{"compound": "orthorhombic CaVO3", "space_group": "Pnma", "system": "(121) surface", "method": "DFT (r2SCAN)", "surface energy γ [J m⁻²]": 1.10}
{"compound": "CaZr2N3", "space_group": "P-3m1", "system": "(0001) surface", "method": "DFT (r2SCAN)", "surface energy γ [J m⁻²]": 1.79}